First-principles data

We ran HISS on an O vacancy with added 2 H near the interface of amorphous Al2O3 on bixbyite In2O3(001) (1.9 Å into the amorphous Al2O3 from interface 1) (remark: one site in one model; includes a wider rearrangement of the stack; a lower structure may be missing; not checked against measurements) and found that its binding energy (positive if bound) relative to 2 free H atoms (charge +2 before and after) is 4.12 eV and its binding energy (positive if bound) relative to 2 free H atoms (Fermi level at the CBM of bixbyite In2O3) is 4.12 eV.
We ran r²SCAN ΔSCF on HSE06 geometries on the mean line of the regular O atoms inside the amorphous HfO2 in a stack of a-HfO2/a-InGa3Zn2O8 stack (remark: one small model of the interface; includes this model's interface dipole) and found that its core-level O 1s binding energy (from the valence band maximum of amorphous InGa3Zn2O8, calibrated to one measured line) is 528.01 eV.
When the initial uptake of dicarbonyl(cyclopentadienyl)(ethyl)ruthenium with no inhibitor on bare Cu(111) vs. methylated a-SiO2 as a SiOCH model (2.8 nm⁻² Si-CH3, 1.4 nm⁻² OH) (precursor gas at 10 Pa) is calculated with transition-state theory on r²SCAN+rVV10 (no better than guessing on published processes) (remark: this method missed its lab check on sticking probabilities; first steps on ideal surfaces, not a film's selectivity; one patch of a glass that a learned potential made; the limits are for a further step that takes 1 s or no time; the slab may have a lower form; this approach missed its lab check on selectivity; uptake on Cu(111) may be too low), the lower limit of log10 of the uptake rate on Cu(111) over that on SiOCH (150 °C) is 10.4, the lower limit of log10 of the uptake rate on Cu(111) over that on SiOCH (250 °C) is 5.3, the lower limit of log10 of the uptake rate on Cu(111) over that on SiOCH (350 °C) is 3.7, the upper limit of log10 of the uptake rate on Cu(111) over that on SiOCH (150 °C) is 15.0, the upper limit of log10 of the uptake rate on Cu(111) over that on SiOCH (250 °C) is 12.2 and the upper limit of log10 of the uptake rate on Cu(111) over that on SiOCH (350 °C) is 10.0.
When gaseous AlMe2(CH2Ph) (name: (benzyl)dimethylaluminium) is calculated with ωB97M-V//ωB97X-D3(BJ), the vertical ionization energy is 8.10 eV and the adiabatic ionization energy is 7.53 eV.
When substitutional P at a lattice site 4.0 Å below the stepped Mo(321) surface is calculated with RPBE on rescaled rev-vdW-DF2 geometries (remark: the same calculation in rev-vdW-DF2 missed its lab check on pure metals), the substitution energy (P taken from gaseous PH3 minus 3/2 H2, Mo returned to solid Mo) is 0.40 eV.
We ran r²SCAN-D4//ωB97X-D3(BJ) on the electron-induced heterolytic cleavage GaCl3(PH3) → GaCl2(PH3)⁺ + Cl⁻ in the gas phase (remark: not checked against measurements) and found that its thermochemical threshold energy at 0 K is 7.51 eV.
When the homogeneous gas reaction Ti(CH3)Cl3 + SiH2 → Ti(SiH2CH3)Cl3 (bond insertion) is calculated with transition-state theory with Eckart tunneling on ωB97M-V//ωB97X-D3(BJ) (remark: this method missed its lab check on rates; overstated, as the saddle lies below the reactants; may be far slower at low pressure), the log10 of the reaction probability per collision (100 °C, high-pressure limit) is -3.7, the log10 of the reaction probability per collision (200 °C, high-pressure limit) is -3.8, the log10 of the reaction probability per collision (300 °C, high-pressure limit) is -3.8 and the log10 of the reaction probability per collision (400 °C, high-pressure limit) is -3.8.
When an extra Ge atom in amorphous Si3N4 (charge +4, Fermi level at mid-gap, mean over cells' lowest sites) is calculated with HSE06 on r²SCAN geometries (remark: not checked against measurements; a learned potential made the glass; the guest binds to a flaw of the glass in some cells), the solution energy (against a free Ge atom) is 2.51 eV.
When gaseous AlBr2(py) (name: dibromo(pyridine)aluminium) is calculated with ωB97M-V//ωB97X-D3(BJ) (remark: not checked against measurements; a ground state's spin is unsure), the adiabatic electron affinity (the anion is in loosely held pieces) is 1.70 eV.
We ran transition-state theory on optB88-vdW//r²SCAN+rVV10 (no better than guessing on published processes) on the initial uptake of tetrakis(dimethylamido)zirconium with no inhibitor on bare Mo(110) versus amorphous SiO2 with 4.1 OH per nm² (precursor at 10 Pa) (remark: r2SCAN+rVV10 missed its lab check on sticking probabilities; first steps on ideal surfaces, not a film's selectivity; one patch of a glass that a learned potential made; the slab has a lower form; this approach missed its lab check on selectivity; uptake on Mo(110) may be too high; uptake on SiO2 may be too high) and found that its log10 of the uptake rate on Mo(110) over that on SiO2 (150 °C) is 0.0, its log10 of the uptake rate on Mo(110) over that on SiO2 (250 °C) is 0.0 and its log10 of the uptake rate on Mo(110) over that on SiO2 (350 °C) is 0.0.
We ran r²SCAN+rVV10 on a free-standing (110) slab of tetragonal (P42/nmc) HfO2 with 6 cation layers (Miller indices referred to a 3.6 × 3.6 × 5.2 Å cell, 4 H2O adsorbed per 26 Å² surface cell on each side) (remark: this method missed its lab check; the bare film was held to its symmetry) and found that its energy change from the bare film (per H2O taken up, negative if favorable) is -1.411 eV.
We ran ωB97M-V//r²SCAN+rVV10 on InMe3 adsorbed on Si0.5Ge0.5(100), with OH on each dimer's Si and H on its Ge, on alternate sides of the row (coverage 0.82 per nm², reacted: split into InC2H6 (on Ge and O) and CH3 (on Si), 1 In-C bond opened) (remark: not checked against measurements; one random arrangement of the alloy; other products may be lower) and found that its reactive adsorption energy from the gas (negative if exothermic) is -1.46 eV.
When the band of the wag of PH2 bonded to Si (one mode per cell) at the reacting site after the step PH3(g) → PH2* + H* (at the two atoms of one dimer (bare Si and bare Si)) on adsorbate-free Si(001)-(2x1) (computational cell 2.4 nm² in area) is calculated with rev-vdW-DF2 (remark: the product may have lower forms), the harmonic wavenumber is 630 cm-1.
We ran ωB97M-V//ωB97X-D3(BJ) on gaseous CdCl (name: cadmium monochloride) and found that its Cd 5s share of the extra electron's orbital in the relaxed anion is 70 %, its Cl 3p share of the extra electron's orbital in the relaxed anion is 23 %, its share of the extra electron's orbital in the relaxed anion that lies outside the free atoms' occupied shells is 7 % and its root-mean-square radius of the extra electron's orbital in the relaxed anion is 2.2 Å.
We ran r²SCAN on an In atom (with a share of the trapped electrons; neighbours O at 2.15, 2.21, 2.23, 2.24 and 2.30 Å; nearest metal In at 2.90 Å; 4.12 Å from the defect) at interstitial H (charge -1; as a hydroxyl; nearest metals In at 2.6 Å, In at 2.6 Å, In at 2.7 Å, Ga at 2.8 Å and In at 2.8 Å) in amorphous indium gallium zinc oxide with an atomic ratio of In:Ga:Zn = 2:2:1 (remark: such values missed their lab check, which had only other elements; a learned potential made the glass; it may ionize in a larger cell; metals trap two of the electrons, and in HSE06 such forms are almost never as stable as charge +1) and found that its quadrupole coupling C_Q of ¹¹⁵In is 117 MHz and its field-gradient asymmetry η is 0.67.
When Sb on As's site in zinc-blende GaAs (F-43m) (neutral, 1e20 defects/cm³) is calculated with PBEsol (partly with r²SCAN force constants) + T-matrix and Boltzmann transport (remark: the same calculation in r2SCAN missed its lab check), the lattice thermal conductivity at 200 K is 43.9 W/(m K), the lattice thermal conductivity at 400 K is 21.7 W/(m K) and the lattice thermal conductivity at 600 K is 14.1 W/(m K).
We ran r²SCAN-D4//ωB97X-D3(BJ) on the gas-phase dissociative electron attachment e⁻ + ZrCl2Br2 → ZrCl2Br⁻ + Br (remark: not checked against measurements; a ground state's spin is unsure) and found that its thermochemical threshold energy at 0 K is 2.95 eV.
We ran r²SCAN on regular O atom near the a-HfO2/a-In3GaZn2O8 interface (3.4 Å into the amorphous HfO2 from interface 1, total charge +1, reaction: among the atoms of O-H, a step that breaks O-H and forms Zn-O and O-H) (remark: one path at one site in one model; a more direct path may be much lower; may include a change elsewhere in the stack; only H's modes are counted; not checked against measurements) and found that its zero-point correction to the forward barrier (with hydrogen) is -0.141 eV, its zero-point correction to the forward barrier (with deuterium) is -0.100 eV, its zero-point correction to the reverse barrier (with hydrogen) is -0.146 eV, its zero-point correction to the reverse barrier (with deuterium) is -0.104 eV, its zero-point correction to the reaction energy (with hydrogen) is 0.005 eV and its zero-point correction to the reaction energy (with deuterium) is 0.004 eV.
We ran GGA-PBEsol on Ca,Nb-codoped polar orthorhombic HfO2 (Pca2₁) with 3.12% Ca and 6.25% Nb on the cation sites (fully relaxed, single Hf29Nb2CaO64 SQS) (remark: not checked against measurements) and found that its lattice constant a is 5.231 Å, its lattice constant b is 5.016 Å and its lattice constant c is 5.044 Å.
We ran ωB97M-V/C-PCM//B3LYP-D4 on the reaction SiH2(OH)-Si(SiH3)3 + F⁻ (Si-Si cleavage, aqueous, Si cluster model) (1 M etchant, 3 more waters treated explicitly, associative channel) (remark: this method missed its lab check; the change with temperature is unreliable; B3LYP-D4 and ωB97M-V disagree, so the saddle may be misplaced) and found that its log10 of the Eyring rate per bond in s⁻¹ (80 °C, 1 mol/L of etchant) is 4.3.
When an In atom (neighbours O at 2.05, 2.12, 2.13, 2.17 and 2.22 Å; nearest metal Zn at 2.92 Å; 2.35 Å from the defect) at an O vacancy (charge +2; the missing O was bonded to 2 In and 1 Zn; nearest metals Zn at 2.1 Å, In at 2.2 Å, In at 2.3 Å, In at 3.3 Å and Zn at 3.5 Å) in amorphous indium gallium zinc oxide with an atomic ratio of In:Ga:Zn = 2:1:3 is calculated with LAK on r²SCAN geometries (remark: such values missed their lab check, which had only other elements; a learned potential made the glass), the quadrupole coupling C_Q of ¹¹⁵In is 336 MHz and the field-gradient asymmetry η is 0.56.
When LiAg2Ge (Fm-3m) is calculated with RPBE (remark: not checked against measurements), the Fermi surface area summed over both spins is 23.4 Å⁻², the mean Fermi velocity is 9.66 ×10⁵ m/s and the density of states at the Fermi level is 0.264 states/(eV atom).
We ran HSE06 on r²SCAN+rVV10 geometries on a brookite cell of 8 TiO2 units with zirconium on 3 of its titanium sites (one quasirandom arrangement, vanishing stress tensor, sp. gr. P1) (remark: not checked against measurements; the brookite cell is partly reconstructed; the brookite cell's phonons weren't tested) and found that its calculated band gap is 4.4 eV.
When gaseous SeCl(NHMe)⁺ (doublet, cation of: chloro(methylamido)selenium) is calculated with ωB97X-D3(BJ), the Se-Cl distance is 2.084 Å, the Se-N distance is 1.761 Å and the Cl-Se-N angle is 100 degrees.
When the reaction PC4H11O3* + PC4H10O3* → P2C8H19O5* + H2O* at a full inhibitor layer of butylphosphonic acid (bound by BuPO3H2 → PC4H10O3* + ½ H2; 5.7 per nm²) on bare Ru(0001) surface (1.57 nm² of surface per supercell) is calculated with transition-state theory on rev-vdW-DF2//r²SCAN+rVV10 (remark: r2SCAN+rVV10 missed its lab check on layers' densities and losses; a lower path may exist; other bonds change too; the products may lie far above their lowest places), the log10 of the reverse rate constant in s⁻¹ (250 °C) is 8.5.
When gaseous Sn(iPr)(NMe2)3 (name: tris(dimethylamido)(isopropyl)tin) is calculated with binary-encounter-Bethe (BEB) theory on Hartree-Fock orbitals with an ωB97M-V threshold (remark: not checked against measurements), the electron-impact ionization rate coefficient (Maxwellian electrons, kT = 2 eV) is 1.5e-15 m³/s, the electron-impact ionization rate coefficient (Maxwellian electrons, kT = 3 eV) is 8.8e-15 m³/s, the electron-impact ionization rate coefficient (Maxwellian electrons, kT = 5 eV) is 4.9e-14 m³/s and the electron-impact ionization rate coefficient (Maxwellian electrons, kT = 10 eV) is 2.4e-13 m³/s.
We ran rev-vdW-DF2 on the reaction SiCl2N(CH3)2* → SiClN(CH3)2* + Cl* on Si-terminated NiSi2(111) (remark: not checked against measurements) and found that its reaction energy (each species adsorbed separately) is -0.34 eV.
When the reaction O-H* + SiMe3(NMe2) → O-SiMe3* + HNMe2 (SiMe3(NMe2) = (dimethylamino)trimethylsilane) on 4H-SiC(0001), with one OH on each top Si atom (0.98 nm² cell) is calculated with rev-vdW-DF2//r²SCAN+rVV10 (remark: not checked against measurements; on the hexagonally stacked one of this polytype's two terraces), the reaction energy (from the separated reactants to the adsorbed products) is -0.59 eV, the reaction energy (from the separated reactants to the separated products) is -0.27 eV and the desorption energy of the gaseous product is 0.32 eV.
When the gas-phase reaction CrO2I2 → CrO2I + I is calculated with a collision-limit estimate on r²SCAN-D4//PBE0-D3(BJ) (remark: not checked against measurements), the log10 of an upper bound on the high-pressure rate constant in s⁻¹ (200 °C) is -5.9, the log10 of an upper bound on the high-pressure rate constant in s⁻¹ (300 °C) is -1.9 and the log10 of an upper bound on the high-pressure rate constant in s⁻¹ (400 °C) is 0.9.
When a surface Al atom (bonded to 6 Ru and 4 Al, and to Br of the adsorbate; 0.1 Å below the adsorbate-free surface's top heavy atom; one of 2 alike) beside reacted SiBr4 (split into BrSi (on Ru), 2 × Br (on Al and Ru) and Br (on Ru)) on bare RuAl (110) substrate (coverage 1.00 × 10¹⁴ cm⁻²) is calculated with r²SCAN ΔSCF on r²SCAN+rVV10 geometries (remark: its lab check passed, but had no case like this; its calibration, in a metal, may not carry over; other products may be lower), the core-level Al 2p3/2 binding energy (from the Fermi level, calibrated to one measured line) is 72.33 eV.
We ran ωB97M-V without VV10//ωB97X-D3(BJ) on gaseous CH2FI (name: fluoroiodomethane) and found that its dipole moment is 1.59 D.
When thermal ALD of RuSi on Ru/Si-terminated CsCl-type RuSi(110) from Ru(dmbd)(CO)3, then SiH4, then H2 (doses: 10 Pa for 2 s then 100 Pa for 10 s then 100 Pa for 10 s, with 5 s purges, dmbd: 2,3-dimethylbutadiene) is calculated with a mean-field microkinetic model on r²SCAN+rVV10//rev-vdW-DF2 (worse than guessing on published processes) (remark: this model missed its lab check; growth from the precursor alone may be false; the model has no sink for the precursor's carbon, so any that stays limits growth; no growth of RuSi, with solid SiC favoured; that may be false, as this functional puts deposition too far uphill), the net Ru growth per cycle (200 °C) is 0.00 atoms/nm², the net Si growth per cycle (200 °C) is 0.00 atoms/nm², the net Ru growth per cycle (300 °C) is 0.035 atoms/nm² and the net Si growth per cycle (300 °C) is 0.053 atoms/nm².